DFT results

1. Al4PAs3 (space group R3m), -3% biaxial strain in the (0001) plane: PBE0 calculated smallest valence-to-conduction band gap at the same k-point 3.572 eV
2. Pb3Zr2TiO9 (space group #38), at 6 GPa: r²SCAN calculated smallest valence-to-conduction band gap at the same k-point 3.231 eV
3. Cu3Hg3P4 (space group #215): GGA-PBEsol V/N 18.7 A^3/atom
4. FeNiB (space group Ima2), at 8 GPa: PET-OMat-S (machine-learned potential) V/N 8.6 A^3/atom